Calculated properties

Calculations on ZnMg₂CdS₄ (P3m1, trigonal) (P3m1 ordering, 10% unlike pairs) with SCAN+rVV10 (remark: doubtful: it includes the strain energy of another functional's geometry) yield an energy per atom referenced to the P3m1-ordered phase with 20% unlike pairs of 0.825 meV atom⁻¹.